reaction Ni(CH2CHCH2)Cp(g) + 3 Al(CH3)3(g) → NiAl(s) + Al(CH3)2Cp(g) + Al(CH2CHCH2)(CH3)2(g) + 5 CH3(g) by RPBE//rev-vdW-DF2 (remark: this method missed its lab check, putting depositions too far uphill) → electronic reaction energy 6.48 eV, reaction free energy with each gas at 1 bar (200 °C) 4.22 eV, reaction free energy with each gas at 1 bar (300 °C) 3.82 eV, reaction free energy with each gas at 1 bar (400 °C) 3.43 eV
the reaction Co(iPr-dad)2* → Co(iPr-dad)* + iPr-dad* on Co/Si-terminated CoSi(100) precovered with 2.6 CH3 per nm², 1.56 nm² cell, iPr-dad: 1,4-diisopropyl-1,4-diazabutadiene by harmonic transition-state theory on RPBE//rev-vdW-DF2 (remark: any barrier to entering the layer is left out; no saddle, and the path may rise further; may be too fast, as any rise to the separated fragments isn't counted) → log10 of the reaction probability per collision from the gas (300 °C, if the layer doesn't block it) -36.6
an N dangling bond (backed by two Si) near the interface of Si3N4 on the polar faces of GaN, 5.3 Å into the amorphous Si3N4 from interface 1, the Ga face, (0001), of GaN against Si3N4 by TASK (remark: one site in one model; shallow levels aren't counted) → stable charge with the Fermi level at the VBM of GaN 1 e, stable charge with the Fermi level at the CBM of GaN -1 e
InGaZnO4 [P2/m], Li on Zn's site next to Li on Zn's site, Ga and Zn ordered in rows, charge -1, spin 1/2, about Cs symmetry, nucleus: O with 1 Ga at 1.89 Å and 2 Li at 2.01 Å, with the most spin by DD-PBE0 on HSE06 geometries → isotropic ¹⁷O hyperfine coupling a -44.9 MHz, axial ¹⁷O hyperfine coupling b (A∥ = a + 2b) -130 MHz, quadrupole coupling eQVzz/h of ¹⁷O -15.1 MHz, net spin on the atom (in its Voronoi cell) 0.875 electrons
ZnF2(110) with one added ZnF2 unit, ligand transfer F* + TiCl4 → Cl* + TiFCl3, which hands Cl to the added Zn atom (originally bonded to 5 F), 1.65 nm² cell by r2SCAN+rVV10 (remark: this method missed its lab check on barriers; a higher saddle may lie on the way; a lower path may exist; the saddle may be that of another motion) → activation barrier (from the adsorbed state) 0.56 eV, transition-state energy (relative to the separated reactants) -1.20 eV, reverse barrier (from the adsorbed products) 0.07 eV
the reaction SiI3* → SiI2* + I* on Si-terminated hexagonal MoSi2(10-11) by harmonic transition-state theory on RPBE//rev-vdW-DF2 (remark: the surface itself rearranges; further bonds break past the saddle) → log10 of the backward rate constant in s⁻¹ (300 °C, per site at unit coverages) 5.4
TiSi2 [Cmcm], Mo migration by the vacancy mechanism, on Ti's site, paired with a vacancy of Ti, axes a < c < b, rich limits set by the pure elements or spontaneous vacancies, ignoring other compounds by r2SCAN (remark: this method missed its lab check; diffusion in real samples may be far faster) → activation energy of diffusion with equilibrium vacancies (Ti-rich) 7.80 eV, activation energy of diffusion with equilibrium vacancies (Si-rich) 6.39 eV
amorphous Si2N2O with 1.7 NH2, 3.4 OH and 3.4 NH per nm², etch step (*O)SiF3 + H2O(g) → *OH + SiF3(OH)(g) (H2O breaking the last Si-O back bond; once the site has reacted with 2 HF; the site also has a dative bond to *NH2), at the Si that starts bonded to F at 1.64, F at 1.64, F at 1.67, N at 1.74 and O at 1.77 Å, whose 1.77 Å bond breaks, 1.18 nm² cell by transition-state theory on HSE06-D3(BJ)//r2SCAN+rVV10 (remark: r2SCAN+rVV10 missed its lab check on barriers; a higher saddle may lie on the way; its edge-sharing tetrahedra may be unusually reactive; one patch of a glass that a learned potential made; one site of one small amorphous model; other bonds change too; the reference surface relaxed to a lower form; the surface is metastable, as it has a lower form) → log10 of the rate of crossing the barrier in s⁻¹ (from the gas at 1 Torr, per free site, 25 °C) -18.8, log10 of the rate of crossing the barrier in s⁻¹ (from the gas at 1 Torr, per free site, 250 °C) -10.0, log10 of the rate of crossing the barrier in s⁻¹ (from the gas at 1 Torr, per free site, 600 °C) -5.3, log10 of the rate constant of crossing the barrier in s⁻¹ (from the adsorbed state, 25 °C) -16.5, log10 of the rate constant of crossing the barrier in s⁻¹ (from the adsorbed state, 250 °C) -4.5, log10 of the rate constant of crossing the barrier in s⁻¹ (from the adsorbed state, 600 °C) 1.8